Within vdW-DF-cx, a two-dimensional crystal of In6Se5S (space group Cm, monoclinic) (1 monolayer) (remark: doubtful: it includes the strain energy of another functional's geometry) is found to have a formation energy of -0.48 eV/atom.
Sr6SiGeO2 (space group Imm2) was studied in MACE-MPA-0+D3(BJ) (machine-learned potential), where its formation energy equals -1.52 eV/atom.